Crystal & Space group & System & Method & Remark & Result \\
\hline
4H-SiC & P63mc & B on Si's site next to C on Si's site, 4H polytype, charge 0, spin 1/2, on the quasi-cubic site of Si and the quasi-cubic site of Si, about C1 symmetry, nucleus: C with 4 Si at 1.88 to 1.90 Å, 2.94 Å from the atom with the most spin & r2SCAN on HSE06 geometries & in a test radical the isotropic part was over 25% off the all-electron value & isotropic ¹³C hyperfine coupling a 17.2 MHz; axial ¹³C hyperfine coupling b (A∥ = a + 2b) 5.27 MHz \\
diamond (C) & - & C–Be defect pair (C$_\text{i}$–Be$_\text{C}$), charge -1, spin 1/2, about C1 symmetry, nucleus: C with 4 C at 1.44 to 1.57 Å, 2.26 Å from the atom with the most spin & DD-PBE0 on HSE06 geometries & this charge is never the stable one & isotropic ¹³C hyperfine coupling a 67.3 MHz; axial ¹³C hyperfine coupling b (A∥ = a + 2b) 5.47 MHz; net spin on the atom (in its Voronoi cell) 0.042 electrons \\